Crystal, Symmetry, Functional, Volume [Å³/atom]
VMo3, Fm-3m, DFT (r2SCAN), 15.0